{"formula": "triclinic C4 F12 P2", "sg": "No. 2", "xc": "LDA", "remark": "doubtful", "hole mass (harmonic mean over directions) [m_e]": 3.065}
{"formula": "orthorhombic S1 Se1 Sn1 Sr1", "sg": "No. 25", "xc": "PBEsol", "remark": "doubtful: the gap is so narrow that the bands may be inverted", "hole mass (harmonic mean over directions) [m_e]": 0.079}
{"formula": "tetragonal Ca1 S3 Sn2", "sg": "No. 139", "xc": "r²SCAN", "hole mass (harmonic mean over directions) [m_e]": 0.084}
{"formula": "monoclinic Li3 O1 P1 Se3", "sg": "No. 8", "xc": "LDA", "hole mass (harmonic mean over directions) [m_e]": 0.936}
{"formula": "tetragonal Nb1 O8 Sc1 Si2", "sg": "No. 82", "xc": "r²SCAN", "hole mass (harmonic mean over directions) [m_e]": 1.515}
{"formula": "CdZn5Se2Te4", "sg": "P3m1", "xc": "r²SCAN", "hole mass (harmonic mean over directions) [m_e]": 0.273}
{"formula": "monoclinic O8 P2 Sr1 Zr1", "sg": "No. 12", "xc": "r²SCAN", "remark": "doubtful", "hole mass (harmonic mean over directions) [m_e]": 5.386}
{"formula": "monoclinic F2 In1 Lu1 O2", "sg": "No. 7", "xc": "WC", "remark": "doubtful", "hole mass (harmonic mean over directions) [m_e]": 1.527}
{"formula": "monoclinic Al1 Ga1 In2 Te4", "sg": "No. 8", "xc": "MS0", "hole mass (harmonic mean over directions) [m_e]": 0.438}
{"formula": "tetragonal Be1 Cd4 Se5", "sg": "No. 82", "xc": "PBEsol+D3(BJ)", "hole mass (harmonic mean over directions) [m_e]": 0.210}
{"formula": "orthorhombic Cs3 O2 S2 Ta1", "sg": "No. 44", "xc": "PBEsol+U", "remark": "doubtful", "hole mass (harmonic mean over directions) [m_e]": 2.761}
{"formula": "monoclinic Au2 In2 S1 Se3", "sg": "No. 6", "xc": "rVV10", "hole mass (harmonic mean over directions) [m_e]": 0.476, "shear modulus (Hill average) [GPa]": 12.68, "Young's modulus (Hill average) [GPa]": 32.51, "Poisson's ratio (Hill average)": 0.282}
{"formula": "orthorhombic Cd1 S1 Te3 Zn3", "sg": "No. 38", "xc": "OFR2", "hole mass (harmonic mean over directions) [m_e]": 0.235}
{"formula": "tetragonal K3 Na4 Rb1 S4", "sg": "No. 107", "xc": "MS0", "remark": "doubtful", "hole mass (harmonic mean over directions) [m_e]": 1.677}
{"formula": "TiSiC2", "sg": "P3m1", "xc": "N12", "hole mass (harmonic mean over directions) [m_e]": 0.261, "shear modulus (Hill average) [GPa]": 77.25, "Young's modulus (Hill average) [GPa]": 203.5, "elastic constant C11 [GPa]": 356.6, "elastic constant C12 [GPa]": 133.2}
{"formula": "trigonal Cd3 Hg1 S3 Se1", "sg": "No. 156", "xc": "MVS", "hole mass (harmonic mean over directions) [m_e]": 0.437}
{"formula": "rhombohedral Cl6 Mg1 Sr1 Tl2", "sg": "No. 148", "xc": "r²SCAN", "remark": "doubtful", "hole mass (harmonic mean over directions) [m_e]": 3.050}
{"formula": "Ba2MgSe3", "sg": "Immm", "xc": "r²SCAN", "hole mass (harmonic mean over directions) [m_e]": 0.556, "median energy of the optical transitions [eV]": 5.985}
{"formula": "SrPH", "sg": "R3m", "xc": "r²SCAN", "hole mass (harmonic mean over directions) [m_e]": 0.352}
{"formula": "tetragonal Li1 Mo1 Na1 O4", "sg": "No. 82", "xc": "LDA", "remark": "doubtful", "hole mass (harmonic mean over directions) [m_e]": 5.958}
{"formula": "monoclinic Cs1 Ga1 Se2", "sg": "No. 15", "xc": "optB88-vdW", "hole mass (harmonic mean over directions) [m_e]": 1.491}
{"formula": "tetragonal Ca2 K1 P2 Rb1", "sg": "No. 99", "xc": "WC", "hole mass (harmonic mean over directions) [m_e]": 0.930}
{"formula": "monoclinic Ge1 Si1 Sn2", "sg": "No. 12", "xc": "HISS", "hole mass (harmonic mean over directions) [m_e]": 0.092}
{"formula": "monoclinic As1 Cl4 Sb3 Te4", "sg": "No. 8", "xc": "rVV10", "hole mass (harmonic mean over directions) [m_e]": 0.533, "shear modulus (Hill average) [GPa]": 9.94, "Young's modulus (Hill average) [GPa]": 25.82, "Poisson's ratio (Hill average)": 0.299}